DFT results

We ran r2SCAN on an In atom (bonded to 5 O; 1.96 Å from the defect) at an O vacancy (charge +2; the missing O was bonded to 3 In and 1 Zn; nearest metals In at 2.0 Å, Zn at 2.3 Å, In at 2.4 Å, In at 2.7 Å and In at 3.5 Å) in amorphous oxide of In and Zn in the atomic ratio 1:3 (remark: not checked against measurements; a learned potential made the glass; includes a lasting rearrangement of the glass; without the cell's charged background, about 0.2 eV higher per unit of positive charge; with the core hole its sign may differ) and found that its initial-state In 1s binding-energy shift (relative to its element's mean in the defect-free film) is 0.38 eV and its initial-state In 1s binding-energy shift (relative to the same atom without the defect) is 0.40 eV.
We ran r2SCAN on an In atom (bonded to 6 O; 3.76 Å from the defect) at interstitial H (charge -1; as H on metal; nearest metals Zn at 1.6 Å, Zn at 1.8 Å, Zn at 3.0 Å, Zn at 3.6 Å and Ga at 3.7 Å) in amorphous phase of In-Ga-Zn-O with 3:1:2 cation stoichiometry (remark: not checked against measurements; a learned potential made the glass; usually not the lowest form at this charge; includes a lasting rearrangement of the glass; without the cell's charged background, about 0.2 eV higher per unit of positive charge; with the core hole its sign may differ) and found that its initial-state In 1s binding-energy shift (relative to its element's mean in the defect-free film) is -0.24 eV and its initial-state In 1s binding-energy shift (relative to the same atom without the defect) is -0.31 eV.
When an In atom (with a share of the trapped electrons; neighbours O at 2.17, 2.21, 2.28, 2.29 and 2.33 Å; nearest metal In at 2.84 Å; 3.04 Å from the defect) at interstitial H (charge -1; as a hydroxyl; nearest metals Zn at 2.5 Å, In at 2.7 Å, In at 2.8 Å, In at 3.0 Å and Zn at 3.1 Å) in amorphous In-Ga-Zn oxide (In:Ga:Zn = 2:1:2) is calculated with r2SCAN (remark: not checked against measurements; a learned potential made the glass; metals trap two of the electrons, and in HSE06 such forms are almost never as stable as charge +1; includes a lasting rearrangement of the glass; without the cell's charged background, about 0.2 eV higher per unit of positive charge; with the core hole its sign may differ), the initial-state In 1s binding-energy shift (relative to its element's mean in the defect-free film) is 0.48 eV and the initial-state In 1s binding-energy shift (relative to the same atom without the defect) is 0.05 eV.
We ran r2SCAN on an In atom (bonded to 5 O and 1 H; to 5 O without the defect; 1.93 Å from the defect) at an O vacancy with one H 3.9 Å away (charge +1; as H on metal; the missing O was bonded to 1 In and 3 Zn; the metals nearest to the vacant site are Zn at 2.0 Å, Zn at 2.1 Å, Zn at 2.4 Å, In at 2.5 Å and In at 3.0 Å) in amorphous phase of In-Ga-Zn-O with 3:1:1 cation stoichiometry (remark: not checked against measurements; a learned potential made the glass; without the cell's charged background, about 0.2 eV higher per unit of positive charge; with the core hole its sign may differ) and found that its initial-state In 1s binding-energy shift (relative to its element's mean in the defect-free film) is 0.05 eV and its initial-state In 1s binding-energy shift (relative to the same atom without the defect) is -0.06 eV.
When an In atom (bonded to 5 O and 1 H; to 5 O without the defect; 2.27 Å from the defect) at interstitial H (charge -1; as H on metal; nearest metals Zn at 1.7 Å, Zn at 1.9 Å, In at 2.3 Å, Zn at 2.5 Å and Zn at 3.1 Å) in amorphous phase of In-Ga-Zn-O with 5:1:6 cation stoichiometry is calculated with r2SCAN (remark: not checked against measurements; a learned potential made the glass; usually not the lowest form at this charge; includes a lasting rearrangement of the glass; without the cell's charged background, about 0.2 eV higher per unit of positive charge; with the core hole its sign may differ), the initial-state In 1s binding-energy shift (relative to its element's mean in the defect-free film) is -0.04 eV and the initial-state In 1s binding-energy shift (relative to the same atom without the defect) is 0.12 eV.
When an In atom (with a share of the trapped electrons; neighbours O at 2.16, 2.21 and 2.33 Å; H at 1.91 Å; nearest metal Ga at 2.55 Å; 1.74 Å from the defect) at an O vacancy holding one H (charge -1; as H on metal; the missing O was bonded to 2 In, 1 Ga and 1 Zn; nearest metals In at 1.7 Å, Zn at 2.2 Å, Ga at 2.3 Å, In at 3.1 Å and Ga at 3.4 Å) in amorphous phase of In-Ga-Zn-O with 2:3:1 cation stoichiometry is calculated with r2SCAN (remark: not checked against measurements; a learned potential made the glass; it may ionize in a larger cell; metals trap two of the electrons, and in HSE06 such forms are almost never as stable as charge +1; without the cell's charged background, about 0.2 eV higher per unit of positive charge; with the core hole its sign may differ), the initial-state In 1s binding-energy shift (relative to its element's mean in the defect-free film) is 0.10 eV and the initial-state In 1s binding-energy shift (relative to the same atom without the defect) is -0.03 eV.
When an In atom (bonded to 6 O; 3.97 Å from the defect) at interstitial H (charge +1; as a hydroxyl; nearest metals Zn at 2.5 Å, In at 2.6 Å, In at 2.6 Å, In at 3.3 Å and Zn at 3.4 Å) in amorphous In-Ga-Zn oxide (In:Ga:Zn = 4:1:1) is calculated with r2SCAN (remark: not checked against measurements; a learned potential made the glass; without the cell's charged background, about 0.2 eV higher per unit of positive charge; with the core hole its sign may differ), the initial-state In 1s binding-energy shift (relative to its element's mean in the defect-free film) is 0.37 eV and the initial-state In 1s binding-energy shift (relative to the same atom without the defect) is 0.05 eV.
When an In atom (bonded to 5 O; 3.52 Å from the defect) at interstitial H (charge -1; as H on metal; nearest metals Ga at 1.5 Å, Ga at 2.7 Å, Ga at 2.9 Å, In at 3.2 Å and Ga at 3.3 Å) in amorphous oxide of In and Ga in the atomic ratio 1:5 is calculated with r2SCAN (remark: not checked against measurements; a learned potential made the glass; usually not the lowest form at this charge; includes a lasting rearrangement of the glass; without the cell's charged background, about 0.2 eV higher per unit of positive charge; with the core hole its sign may differ), the initial-state In 1s binding-energy shift (relative to its element's mean in the defect-free film) is -0.27 eV and the initial-state In 1s binding-energy shift (relative to the same atom without the defect) is -0.05 eV.
We ran r2SCAN on an In atom (bonded to 6 O; 2.64 Å from the defect) at interstitial H (charge +1; as a hydroxyl; nearest metals In at 2.6 Å, In at 2.6 Å, In at 2.7 Å, Zn at 2.8 Å and Zn at 2.9 Å) in amorphous oxide of In and Zn in the atomic ratio 2:1 (remark: not checked against measurements; a learned potential made the glass; without the cell's charged background, about 0.2 eV higher per unit of positive charge; with the core hole its sign may differ) and found that its initial-state In 1s binding-energy shift (relative to its element's mean in the defect-free film) is 0.20 eV and its initial-state In 1s binding-energy shift (relative to the same atom without the defect) is 0.27 eV.
We ran r2SCAN on an In atom (bonded to 6 O; 2.82 Å from the defect) at interstitial H (charge -1; as a hydroxyl; nearest metals Zn at 2.6 Å, Zn at 2.6 Å, In at 2.6 Å, In at 2.8 Å and In at 2.8 Å) in amorphous phase of In-Ga-Zn-O with 2:1:3 cation stoichiometry (remark: not checked against measurements; a learned potential made the glass; it may ionize in a larger cell; metals trap two of the electrons, and in HSE06 such forms are almost never as stable as charge +1; includes a lasting rearrangement of the glass; without the cell's charged background, about 0.2 eV higher per unit of positive charge; with the core hole its sign may differ) and found that its initial-state In 1s binding-energy shift (relative to its element's mean in the defect-free film) is -0.30 eV and its initial-state In 1s binding-energy shift (relative to the same atom without the defect) is 0.08 eV.
We ran r2SCAN on an In atom (with a share of the trapped electrons; neighbours O at 2.18, 2.22, 2.37 and 2.41 Å; nearest metal Zn at 2.70 Å; 1.45 Å from the defect) at an O vacancy with one H 3.0 Å away (charge -1; as H on metal; the missing O was bonded to 1 In and 2 Zn; the metals nearest to the vacant site are In at 1.5 Å, Zn at 1.7 Å, Zn at 2.6 Å, Ga at 3.1 Å and Zn at 3.1 Å) in amorphous phase of In-Ga-Zn-O with 1:1:4 cation stoichiometry (remark: not checked against measurements; a learned potential made the glass; metals trap two of the electrons, and in HSE06 such forms are almost never as stable as charge +1; without the cell's charged background, about 0.2 eV higher per unit of positive charge; with the core hole its sign may differ) and found that its initial-state In 1s binding-energy shift (relative to its element's mean in the defect-free film) is 0.39 eV and its initial-state In 1s binding-energy shift (relative to the same atom without the defect) is 0.48 eV.
We ran r2SCAN on an In atom (bonded to 5 O; 3.48 Å from the defect) at interstitial H (charge -1; as a hydroxyl; nearest metals In at 2.4 Å, In at 2.6 Å, In at 2.8 Å, In at 2.8 Å and In at 3.5 Å) in amorphous In-Ga oxide (In:Ga = 3:1) (remark: not checked against measurements; a learned potential made the glass; it may ionize in a larger cell; metals trap two of the electrons, and in HSE06 such forms are almost never as stable as charge +1; includes a lasting rearrangement of the glass; without the cell's charged background, about 0.2 eV higher per unit of positive charge; with the core hole its sign may differ) and found that its initial-state In 1s binding-energy shift (relative to its element's mean in the defect-free film) is 0.17 eV and its initial-state In 1s binding-energy shift (relative to the same atom without the defect) is -0.22 eV.
We ran r2SCAN on an In atom (bonded to 6 O; 3.51 Å from the defect) at an O vacancy (charge +2; the missing O was bonded to 4 In; nearest metals In at 2.1 Å, In at 2.3 Å, In at 2.6 Å, In at 2.7 Å and In at 3.3 Å) in amorphous In$_2$O$_3$ (remark: not checked against measurements; a learned potential made the glass; without the cell's charged background, about 0.2 eV higher per unit of positive charge; with the core hole its sign may differ) and found that its initial-state In 1s binding-energy shift (relative to its element's mean in the defect-free film) is -0.40 eV and its initial-state In 1s binding-energy shift (relative to the same atom without the defect) is -0.01 eV.
When an In atom (bonded to 5 O; 2.68 Å from the defect) at interstitial H (charge +1; as a hydroxyl; nearest metals Ga at 2.2 Å, Zn at 2.4 Å, Zn at 2.4 Å, Zn at 2.5 Å and In at 2.7 Å) in amorphous InGaZnO4 (cooled at 3 K/ps) is calculated with r2SCAN (remark: not checked against measurements; a learned potential made the glass; without the cell's charged background, about 0.2 eV higher per unit of positive charge; with the core hole its sign may differ), the initial-state In 1s binding-energy shift (relative to its element's mean in the defect-free film) is 0.47 eV and the initial-state In 1s binding-energy shift (relative to the same atom without the defect) is 0.14 eV.
We ran r2SCAN on an In atom (bonded to 6 O; 3.61 Å from the defect) at an O vacancy holding one H (charge -1; as H on metal; the missing O was bonded to 1 In, 1 Ga and 2 Zn; nearest metals In at 1.6 Å, Ga at 1.6 Å, Zn at 2.5 Å, Ga at 2.9 Å and Zn at 2.9 Å) in amorphous phase of In-Ga-Zn-O with 1:1:2 cation stoichiometry (remark: not checked against measurements; a learned potential made the glass; metals trap two of the electrons, and in HSE06 such forms are almost never as stable as charge +1; without the cell's charged background, about 0.2 eV higher per unit of positive charge; with the core hole its sign may differ) and found that its initial-state In 1s binding-energy shift (relative to its element's mean in the defect-free film) is -0.21 eV and its initial-state In 1s binding-energy shift (relative to the same atom without the defect) is 0.01 eV.
When an In atom (bonded to 5 O; 3.72 Å from the defect) at an O vacancy holding one H (charge -1; as H on metal; the missing O was bonded to 3 In and 1 Zn; nearest metals In at 2.2 Å, In at 2.2 Å, Zn at 2.3 Å, In at 2.3 Å and In at 3.1 Å) in amorphous In-Zn oxide (In:Zn = 1:2) is calculated with r2SCAN (remark: not checked against measurements; a learned potential made the glass; it may ionize in a larger cell; metals trap two of the electrons, and in HSE06 such forms are almost never as stable as charge +1; without the cell's charged background, about 0.2 eV higher per unit of positive charge; with the core hole its sign may differ), the initial-state In 1s binding-energy shift (relative to its element's mean in the defect-free film) is 0.23 eV and the initial-state In 1s binding-energy shift (relative to the same atom without the defect) is 0.11 eV.
When an In atom (bonded to 5 O; 3.73 Å from the defect) at an O vacancy (charge +2; the missing O was bonded to 2 In, 1 Ga and 1 Zn; nearest metals In at 2.3 Å, In at 2.3 Å, Ga at 2.3 Å, Zn at 2.4 Å and Ga at 3.6 Å) in amorphous phase of In-Ga-Zn-O with 3:2:1 cation stoichiometry is calculated with r2SCAN (remark: not checked against measurements; a learned potential made the glass; includes a lasting rearrangement of the glass; without the cell's charged background, about 0.2 eV higher per unit of positive charge; with the core hole its sign may differ), the initial-state In 1s binding-energy shift (relative to its element's mean in the defect-free film) is 0.14 eV and the initial-state In 1s binding-energy shift (relative to the same atom without the defect) is -0.03 eV.
We ran r2SCAN on an In atom (bonded to 6 O; 2.99 Å from the defect) at interstitial H (charge -1; as H on metal; nearest metals In at 1.9 Å, In at 2.0 Å, Zn at 2.5 Å, In at 3.0 Å and In at 3.6 Å) in amorphous phase of In-Ga-Zn-O with 10:1:1 cation stoichiometry (remark: not checked against measurements; a learned potential made the glass; usually not the lowest form at this charge; without the cell's charged background, about 0.2 eV higher per unit of positive charge; with the core hole its sign may differ) and found that its initial-state In 1s binding-energy shift (relative to its element's mean in the defect-free film) is -0.12 eV and its initial-state In 1s binding-energy shift (relative to the same atom without the defect) is -0.26 eV.
When an In atom (bonded to 5 O and 1 H; to 6 O without the defect; 2.14 Å from the defect) at an O vacancy holding one H (charge +1; as H on metal; the missing O was bonded to 4 In; nearest metals In at 2.0 Å, In at 2.3 Å, In at 2.4 Å, In at 2.5 Å and In at 3.3 Å) in amorphous oxide of In and Ga in the atomic ratio 2:1 is calculated with r2SCAN (remark: not checked against measurements; a learned potential made the glass; includes a lasting rearrangement of the glass; without the cell's charged background, about 0.2 eV higher per unit of positive charge; with the core hole its sign may differ), the initial-state In 1s binding-energy shift (relative to its element's mean in the defect-free film) is 0.15 eV and the initial-state In 1s binding-energy shift (relative to the same atom without the defect) is 0.19 eV.
When an In atom (bonded to 5 O; to 6 O without the defect; 2.65 Å from the defect) at an O vacancy (charge 0; the missing O was bonded to 4 In; nearest metals In at 1.9 Å, In at 2.3 Å, In at 2.5 Å, In at 2.7 Å and Zn at 3.1 Å) in amorphous oxide of In and Zn in the atomic ratio 5:1 is calculated with r2SCAN (remark: not checked against measurements; a learned potential made the glass; it may ionize in a larger cell; with the core hole its sign may differ), the initial-state In 1s binding-energy shift (relative to its element's mean in the defect-free film) is 0.65 eV and the initial-state In 1s binding-energy shift (relative to the same atom without the defect) is 0.49 eV.
When an In atom (bonded to 5 O; 3.56 Å from the defect) at interstitial H (charge +1; as a hydroxyl; nearest metals Zn at 2.5 Å, Zn at 2.5 Å, Zn at 2.6 Å, Ga at 3.1 Å and In at 3.6 Å) in amorphous phase of In-Ga-Zn-O with 1:3:6 cation stoichiometry is calculated with r2SCAN (remark: not checked against measurements; a learned potential made the glass; includes a lasting rearrangement of the glass; without the cell's charged background, about 0.2 eV higher per unit of positive charge; with the core hole its sign may differ), the initial-state In 1s binding-energy shift (relative to its element's mean in the defect-free film) is -0.19 eV and the initial-state In 1s binding-energy shift (relative to the same atom without the defect) is 0.04 eV.
We ran r2SCAN on an In atom (bonded to 5 O and 1 H; to 5 O without the defect; 1.94 Å from the defect) at an O vacancy with one H 3.4 Å away (charge -1; as H on metal; the missing O was bonded to 3 In and 1 Ga; the metals nearest to the vacant site are In at 1.5 Å, In at 2.0 Å, Ga at 2.2 Å, In at 3.3 Å and Ga at 3.6 Å) in amorphous oxide of In and Ga in the atomic ratio 1:1 (remark: not checked against measurements; a learned potential made the glass; metals trap two of the electrons, and in HSE06 such forms are almost never as stable as charge +1; without the cell's charged background, about 0.2 eV higher per unit of positive charge; with the core hole its sign may differ) and found that its initial-state In 1s binding-energy shift (relative to its element's mean in the defect-free film) is 0.30 eV and its initial-state In 1s binding-energy shift (relative to the same atom without the defect) is 0.06 eV.
We ran r2SCAN on an In atom (bonded to 5 O; 3.03 Å from the defect) at interstitial H (charge +1; as a hydroxyl; nearest metals Ga at 2.5 Å, Ga at 2.5 Å, Ga at 2.8 Å, Ga at 2.8 Å and In at 3.0 Å) in amorphous phase of In-Ga-Zn-O with 1:4:1 cation stoichiometry (remark: not checked against measurements; a learned potential made the glass; without the cell's charged background, about 0.2 eV higher per unit of positive charge; with the core hole its sign may differ) and found that its initial-state In 1s binding-energy shift (relative to its element's mean in the defect-free film) is 0.12 eV and its initial-state In 1s binding-energy shift (relative to the same atom without the defect) is 0.06 eV.
When an In atom (neighbours O at 2.06, 2.12, 2.14, 2.21 and 2.29 Å; nearest metal In at 3.12 Å; 2.2 Å from the defect) at an O vacancy (charge +2; the missing O was bonded to 2 In and 1 Ga; nearest metals In at 2.2 Å, In at 2.3 Å, Ga at 2.8 Å, Ga at 3.3 Å and Ga at 3.5 Å) in amorphous oxide of In and Ga in the atomic ratio 1:2 is calculated with r2SCAN (remark: not checked against measurements; a learned potential made the glass; includes a lasting rearrangement of the glass; without the cell's charged background, about 0.2 eV higher per unit of positive charge; with the core hole its sign may differ), the initial-state In 1s binding-energy shift (relative to its element's mean in the defect-free film) is 0.69 eV and the initial-state In 1s binding-energy shift (relative to the same atom without the defect) is 0.72 eV.